Computed values

Within DFT-PBEsol, magnesium tin chloride (MgSnCl6) in No. 149 is found to have a bulk modulus K of 35 GPa.
Within HSE06+D3, In2Ga4TeS3Se2 in No. 8 (+4.5% shear, axes [010] and [001]) is found to have a ⟨d_NN⟩ of 2.444 Å, a shortest S nearest-neighbour distance of 2.343 Å and a distance from sulfur to the furthest atom in its first coordination sphere of 2.543 Å.
Within DFT-r2SCAN, Cu3Au-type PtCu3 (ε_[110] = -3%, uniaxial) is found to have a mean atomic volume of 12.4 A^3/atom.
PdAuSb2 in P-3m1 (at 1 GPa) was studied in DFT-r2SCAN, where its computed E_gap equals 0.00 eV.